First-principles data

crystal & symmetry & method & E$_f$ [eV per atom] \\
\hline
NaLaO$_2$ & I4$_1$/amd, tetragonal & r2SCAN meta-GGA & -2.89 \\